a mean-field microkinetic model on RPBE//rev-vdW-DF2 (worse than guessing on published processes) predicts that thermal ALD of molybdenum films on Mo(111) from MoF₆, with SiH₄ as the second reactant (doses: 10 Pa for 2 s then 100 Pa for 10 s, with 5 s purges) (remark: this model missed its lab check; some by-products' volatility is assumed; saturation is unsure, as dense layers rebuild the surface; no growth of Mo, with solid MoSi2 favoured; that may be false, as this functional puts deposition too far uphill) has a net Mo atom uptake per ALD cycle at 100 °C of 0.00 atoms/nm².
a mean-field microkinetic model on rev-vdW-DF2 (worse than guessing on published processes) gives Mo(CO)₆-then-SiH₂I₂ thermal ALD of MoSi₂ on Mo/Si-terminated tetragonal MoSi₂ (110) (doses: 10 Pa for 2 s then 100 Pa for 10 s, with 5 s purges) (remark: this model missed its lab check; growth from the precursor alone may be false; the model has no sink for the precursor's carbon, so any that stays limits growth; some by-products' volatility is assumed; by-products leave only because the model's crowding weakens their binding; unlimited, CVD-like growth from an endless supply of gas, with solid C favoured; the amount may depend on the film's assumed reach; the precursor alone deposits more if its residues can form a compound; not yet steady) a net Mo atom uptake per ALD cycle at 400 °C of 50 atoms/nm² and a net Si atom uptake per ALD cycle at 400 °C of 100 atoms/nm².